crystal & symmetry & functional & remark & E$_f$ [eV/atom] \\
\hline
orthorhombic Ni2 Pb3 S5 & Cmmm & BEEF-vdW & doubtful: it includes the strain energy of another functional's geometry & -0.31 \\
hexagonal La2 O4 Rb1 Tl1 & P$\bar{6}$m2 & OFR2 & - & -2.55 \\
Au2Ge & Fm-3m & r2SCAN & - & 0.12 \\
tetragonal Co3 Nb2 Ni1 Si4 & P$\bar{4}$m2 & LDA & - & -0.66 \\